DFT-r2SCAN run on Zn5S2SeTe2 (space group Cm), +2% biaxial strain in the (001) plane finished: energy relative to the unstrained cell = 5.628 meV/atom, mean in-plane stress, positive in tension = 1.880 GPa
vdW-DF-cx run on SrCaNI (space group #164), ε_biax = -0.5% in the (0001) plane finished: energy relative to the unstrained cell = 0.507 meV/atom, mean in-plane stress, positive in tension = -0.613 GPa
GFN1-xTB (tight binding) run on AlB₇N₈ (space group #156), ε_biax = +0.5% in the (0001) plane finished: energy relative to the unstrained cell = 0.844 meV/atom, mean in-plane stress, positive in tension = 4.091 GPa
SCAN run on Sc₂AlN₃ (scandium aluminum nitride) (space group #139), +1.5% axial strain in the [001] direction finished: energy relative to the unstrained cell = 2.270 meV/atom, uniaxial stress, positive in tension = 4.594 GPa
PET-OMat-S (machine-learned potential) run on magnesite (MgCO3) (space group R-3c), -0.75% biaxial strain in the (0001) plane finished: energy relative to the unstrained cell = 1.023 meV/atom, mean in-plane stress, positive in tension = -2.271 GPa
vdW-DF-cx run on Li2AlIrO4 (space group P2/m), +1% biaxial strain in the (100) plane finished: energy relative to the unstrained cell = 2.119 meV/atom, mean in-plane stress, positive in tension = 3.742 GPa
DFT-PBEsol run on SrMgZn₂F₈ (strontium magnesium zinc fluoride) (space group #65), ε_biax = +2.4% in the (001) plane finished: energy relative to the unstrained cell = 6.104 meV/atom, mean in-plane stress, positive in tension = 3.013 GPa
Stillinger-Weber (force field) run on Cd₃Zn₄Se₇ (cadmium zinc selenide) (space group #160), ε_biax = -2% in the (0001) plane finished: energy relative to the unstrained cell = 8.144 meV/atom, mean in-plane stress, positive in tension = -2.621 GPa
r2SCAN+rVV10 run on RbPtO₆Cl (space group #149), uniaxial ε_[0001] = +1%, ε_⊥ = 0 finished: energy relative to the unstrained cell = 0.320 meV/atom, uniaxial stress, positive in tension = 0.716 GPa
SevenNet-0+D3(BJ) (machine-learned potential) run on sphalerite (zinc(II) sulfide), [110], [001] shear strain component = +4.5% finished: energy relative to the unstrained cell = 5.222 meV/atom, shear stress = 1.909 GPa
r2SCAN+D4 run on ordered In₀.₈Al₀.₂Sb₀.₆P₀.₄ (space group #8), +1% biaxial strain in (001), no Poisson relaxation finished: energy relative to the unstrained cell = 2.293 meV/atom, mean in-plane stress, positive in tension = 1.214 GPa
DFT-r2SCAN run on Pb₃CdTe₄ (lead cadmium telluride) (space group #47), +2% biaxial strain in (001), no Poisson relaxation finished: energy relative to the unstrained cell = 8.148 meV/atom, mean in-plane stress, positive in tension = 1.873 GPa